## Sn₂H₃CPO₃Cl₂ (P1̄, #2)
r2SCAN+rVV10 results
nearest neighbours (H–C): 1.09 Å
nearest neighbours (P–O): 1.53 Å
nearest neighbours (Sn–O): 2.14 Å
nearest neighbours (Sn–Cl): 2.53 Å

## LaIn₂Sn intermetallic (P4/mmm, #123)
r²SCAN results
resistivity times mean free path along worst axis: 12.6 ×10⁻¹⁶ Ω m²